Computed values

We ran PBEsol on BiSbI6 (R3) (remark: doubtful: it includes the strain energy of another functional's geometry) and found that its heat of formation is -0.65 eV atom⁻¹.
When ordered TiNiSi0.25Ge0.75 (P-43m) is calculated with MACE-MPA-0+D3(BJ) (machine-learned potential), the S-wave velocity of the polycrystalline material is 3.350 km/s and the Debye characteristic temperature from elastic data is 457.3 K.